Calculated properties

first transition state in the aqueous cleavage of the Ti-N bond of TiF3-NHTi(OH)3 (a cluster model of the oxidised surface of a nitride of Ti) by HF with H3O⁺, 3 further explicit waters, etchant at 1 mol/L, its parts already together, a path on which the metal first binds the new group; at this point: Ti-F forms by ωB97M-V/SMD//B3LYP-D4 → Wiberg bond index of the Ti–N bond to the leaving group 0.46, central Ti atomic charge (IAO) 1.62 e, IAO atomic charge on the departing N atom -0.92 e, Wiberg index for the partially formed Ti-F bond 0.05